{"formula": "BaSn2", "sg": "P63/mmc", "xc": "r2SCAN meta-GGA", "orbital-resolved DOS at EF for Ba 5d (eV⁻¹ per Ba atom)": 0.11, "orbital-resolved DOS at EF for Sn 5s (eV⁻¹ per Sn atom)": 0.014, "orbital-resolved DOS at EF for Sn 5p (eV⁻¹ per Sn atom)": 0.061}
{"formula": "NaBiCu2O4", "sg": "P4/nmm", "xc": "r2SCAN meta-GGA", "E above hull [meV per atom]": 32, "cohesive energy (E_coh) [eV/atom]": 3.91, "volumetric mass density [g/cm^3]": 6.33, "formation energy E_f calculated with spin–orbit coupling (SOC) [eV/atom]": -1.048}